Calculated properties

compound, symmetry, system, method, result, measured
CdPoO3, No. 9, -, r2SCAN+rVV10, shear elastic modulus 19.9 GPa; modulus of elasticity 54.5 GPa, -
FeTh4I4, No. 12, -, r2SCAN+rVV10, formation energy per atom -0.65 eV atom⁻¹, -
HfCoGe, No. 62, no spin, r²SCAN, volume 14.9 Å³/atom, -
praseodymium borate, No. 62, -, r2SCAN+rVV10, formation energy per atom -3.33 eV atom⁻¹, -
Ca2Ni3F12, No. 146, -, r2SCAN+U, magnetic moment 0.00 Bohr magnetons per atom, -
AgPdF3, No. 221, -, HSE06, computed Eg 2.06 eV, -
RbNaLu2O4, No. 166, -, r2SCAN+rVV10, volume 14.5 Å³/atom, -
Cs2SbF5, Cm, -, r²SCAN, ρ_calc 4.70 g/cm3; crystal binding energy relative to isolated atoms 3.86 eV atom⁻¹, -
zirconium dichloride, No. 59, -, r2SCAN+D4, magnetic moment 0.00 Bohr magnetons per atom, -
UPS, No. 129, -, r2SCAN+rVV10, formation energy per atom -1.47 eV atom⁻¹, -
Na7Bi3O10, No. 12, -, r2SCAN+D3, magnetic moment 0.00 Bohr magnetons per atom, -
SrCaPb, No. 62, -, HSE06, computed Eg 0.62 eV, -
CoSBr, F-43m, -, r2SCAN+rVV10, volume 19.4 Å³/atom, -
Y3Fe2Si3, No. 63, -, r²SCAN, magnetic moment 0.00 Bohr magnetons per atom, -
MnPdSn, F-43m, -, r²SCAN, computed Eg 0.00 eV, -
ScNi2Al3, No. 191, compare: mixture, RPBE against the same mixture, RPBE energy relative to the mixture of competing phases 29 meV/atom, -
LiTlSnTe2, No. 129, -, r2SCAN+rVV10, volume 30.6 Å³/atom, -
Ca2CdSnS4, No. 47, -, HSE06, computed Eg 0.50 eV, -
AgYTe2, No. 113, -, GGA-PBE, magnetic moment 0.00 Bohr magnetons per atom, -
FeSbOF6, No. 9, -, r2SCAN+U, formation energy per atom -2.35 eV atom⁻¹, -
silver orthovanadate, No. 160, -, r²SCAN, ρ_calc 6.17 g/cm3; crystal binding energy relative to isolated atoms 4.31 eV atom⁻¹, -
Tl3CdSbO5, No. 2, -, HSE06, computed min. direct gap 2.31 eV, -
diindium tritelluride, No. 44, -, HSEsol, computed min. direct gap 0.94 eV; ρ_calc 5.78 g/cm3; energy relative to competing phases 9 meV/atom, "In2Te3 (F-43m): smallest direct gap = 1.14 eV (298 K), density = 5.75 g/cm³"
Sr2SiS4, No. 11, -, an optimally tuned hybrid (PBE-based), tuned short-range exact-exchange mixing parameter 35.3 %; quadratic spread of the Wannier function used to tune the functional 2.03 Å², -
Mn2TeO6, P2, -, r2SCAN+U, formation energy per atom -1.56 eV atom⁻¹, -
LaRh2In, No. 225, -, GGA-PBE, volume 20.0 Å³/atom, -
rubidium phosphide, No. 176, -, r²SCAN, volume 47.6 Å³/atom, -
NbTe3Br6, P-1, -, r2SCAN+rVV10, computed Eg 0.00 eV, -
mercury(II) oxide, No. 142, -, r2SCAN+rVV10, computed Eg 1.67 eV, "HgO (montroydite, Pnma): band gap = 1.9 eV"
CrVO5, P4/n, -, r2SCAN+U, formation energy per atom -2.01 eV atom⁻¹, -
α-quartz-type boron arsenate, -, -, HSE06, computed min. direct gap 6.67 eV, -
Ba3Fe2O7, No. 63, -, HSE06, formation energy per atom -2.12 eV atom⁻¹, -